Computed values

- Ba2HfGeO6 [P4/mmm, No. 123], -1% uniaxial deformation along [100]: GGA-PBEsol energy relative to the unstrained cell 1.135 meV/atom, uniaxial stress, positive in tension -2.803 GPa
- Ca3Ga2O6 [I4/mmm, No. 139], +1% uniaxial deformation along [100]: SCAN energy relative to the unstrained cell 0.159 meV/atom, uniaxial stress, positive in tension 0.526 GPa
- GeSi2O6 [C222, No. 21], +0.8% isotropic strain within the (001) plane: rigid-ion Morse (force field) energy relative to the unstrained cell 0.774 meV/atom, mean in-plane stress, positive in tension 1.037 GPa
- ordered MgGa0.5Al1.5O4 [R3m, No. 160], -2.4% isotropic strain within the (10-10) plane: SevenNet-l3i5 (machine-learned potential) energy relative to the unstrained cell 12.80 meV/atom, mean in-plane stress, positive in tension -8.833 GPa
- InGa3Al3As7 [R3m, No. 160], -0.75% isotropic strain within the (0001) plane: PET-OMat-S+D3(BJ) (machine-learned potential) energy relative to the unstrained cell 1.250 meV/atom, mean in-plane stress, positive in tension -1.136 GPa
- Fe2PdMn6 [C2/m, No. 12], (001)-plane biaxial strain: +1.6%, cell clamped out of plane: MACE-MPA-0 (machine-learned potential) (remark: not the ground state) energy relative to the unstrained cell 5.780 meV/atom, mean in-plane stress, positive in tension 4.540 GPa
- Sn2SiGe2 [R3m], +2.4% biaxial strain in the (0001) plane, other dimensions held: GFN1-xTB (tight binding) energy relative to the unstrained cell 10.95 meV/atom, mean in-plane stress, positive in tension 2.520 GPa
- Bi3Se4 [R-3m, No. 166], -2% uniaxial deformation along [0001]: GFN1-xTB (tight binding) (remark: doubtful: it relaxed to a cell whose proportions differ from the given one's by over 8%) energy relative to the unstrained cell 0.783 meV/atom, uniaxial stress, positive in tension -0.487 GPa
- InSnO3 [P-31m, No. 162], -0.8% isotropic strain within the (0001) plane: r2SCAN+rVV10 energy relative to the unstrained cell 1.470 meV/atom, mean in-plane stress, positive in tension -1.515 GPa
- In3VO7 [R3m, No. 160], -2% isotropic strain within the (0001) plane: PET-MAD-S 1.6+D3(BJ) (machine-learned potential) energy relative to the unstrained cell 2.310 meV/atom, mean in-plane stress, positive in tension -1.205 GPa
- Mn2Rh3Sb [P-3m1, No. 164], +1.5% isotropic strain within the (0001) plane: PET-OMat-S (machine-learned potential) energy relative to the unstrained cell 6.304 meV/atom, mean in-plane stress, positive in tension 4.356 GPa
- Li9BiSb2 [Immm, No. 71], -1.5% isotropic strain within the (001) plane: SevenNet-l3i5 (machine-learned potential) energy relative to the unstrained cell 1.994 meV/atom, mean in-plane stress, positive in tension -1.213 GPa
- ordered PdSi2.5Ge0.5P2 [P1, No. 1], -4.5% uniaxial deformation along [010]: CHGNet 0.3.0 (machine-learned potential) energy relative to the unstrained cell 4.758 meV/atom, uniaxial stress, positive in tension -1.806 GPa
- ordered BaSn0.25Ge0.75O3 [P1, No. 1], +2% isotropic strain within the (001) plane: HSE06 hybrid DFT (remark: doubtful: two programs disagree under PBEsol) energy relative to the unstrained cell 3.395 meV/atom
- SiN2 [Pa-3, No. 205], -2.4% isotropic strain within the (001) plane: r2SCAN meta-GGA energy relative to the unstrained cell 25.16 meV/atom, mean in-plane stress, positive in tension -23.71 GPa
- stibnite Sb2S3 [Pnma], +1.5% shear strain between [001] and [010]: SevenNet-0+D3(BJ) (machine-learned potential) energy relative to the unstrained cell 0.427 meV/atom, shear stress 0.396 GPa
- ordered Ta0.25Nb0.75CoP [Pm, No. 6], +4.5% [100]/[001] shear strain: MACE-MPA-0 (machine-learned potential) energy relative to the unstrained cell 10.61 meV/atom, shear stress 5.822 GPa
- bismuth niobate [Cmc21, No. 36], +2% uniaxial deformation along [010]: PET-OMat-S (machine-learned potential) energy relative to the unstrained cell 1.324 meV/atom, uniaxial stress, positive in tension 1.486 GPa
- CoNi5 [P-62m], +2% biaxial strain in the (0001) plane, other dimensions held: EAM (force field) energy relative to the unstrained cell 11.27 meV/atom, mean in-plane stress, positive in tension 7.686 GPa
- In6GaAs6Sb [R3m, No. 160], +3.6% isotropic strain within the (0001) plane: PET-OMat-S (machine-learned potential) energy relative to the unstrained cell 21.93 meV/atom, mean in-plane stress, positive in tension 3.095 GPa
- YSc2Al2N5 [R3m, No. 160], -1% isotropic strain within the (0001) plane: SevenNet-0 (machine-learned potential) energy relative to the unstrained cell 2.988 meV/atom, mean in-plane stress, positive in tension -4.489 GPa
- Y3GaO6 [Cmc21], +2.4% uniaxial strain along [100], other dimensions held: PET-MAD-S 1.6+D3(BJ) (machine-learned potential) energy relative to the unstrained cell 5.930 meV/atom, uniaxial stress, positive in tension 5.920 GPa
- CH3Cl3Sn [Pnma], +2.4% shear strain between [001] and [010]: r2SCAN+D3(BJ) energy relative to the unstrained cell 0.152 meV/atom, shear stress 0.108 GPa
- Pb3CdSSe3 [Imm2], +1% uniaxial strain along [100]: rVV10 energy relative to the unstrained cell 0.505 meV/atom, uniaxial stress, positive in tension 0.572 GPa
- MgZrCo2 [Fm-3m, No. 225], (110)-plane biaxial strain: +4.5%, cell clamped out of plane: PET-OMat-S (machine-learned potential) energy relative to the unstrained cell 48.47 meV/atom, mean in-plane stress, positive in tension 10.54 GPa
- indium vanadate [I41/a, No. 88], +3% [100]/[001] shear strain: GGA-PBEsol energy relative to the unstrained cell 0.909 meV/atom, shear stress 0.900 GPa
- Au8Ag [I4/mmm, No. 139], -1% uniaxial deformation along [110]: PET-OMat-S (machine-learned potential) (remark: doubtful: it relaxed to a cell whose proportions differ from the given one's by over 8%) energy relative to the unstrained cell 0.206 meV/atom, uniaxial stress, positive in tension -0.270 GPa
- FeRu3Al12 [Amm2, No. 38], -1.5% isotropic strain within the (001) plane: SG4 energy relative to the unstrained cell 5.727 meV/atom, mean in-plane stress, positive in tension -3.710 GPa
- RuRh2In3 [I4/mmm, No. 139], +2.25% isotropic strain within the (001) plane: PET-MAD-S 1.6 (machine-learned potential) energy relative to the unstrained cell 12.93 meV/atom, mean in-plane stress, positive in tension 5.599 GPa
- LaLiCu2Ni2 [P-3m1, No. 164], +2% isotropic strain within the (10-10) plane: PET-MAD-S 1.6 (machine-learned potential) energy relative to the unstrained cell 3.693 meV/atom, mean in-plane stress, positive in tension 1.970 GPa
- Bi3SbV4O16 [P2, No. 3], -1.6% isotropic strain within the (100) plane: r2SCAN meta-GGA energy relative to the unstrained cell 3.255 meV/atom, mean in-plane stress, positive in tension -2.159 GPa
- Ga2SnTe [I-42d, No. 122], +3% uniaxial deformation along [100]: GGA-PBEsol energy relative to the unstrained cell 3.450 meV/atom, uniaxial stress, positive in tension 1.327 GPa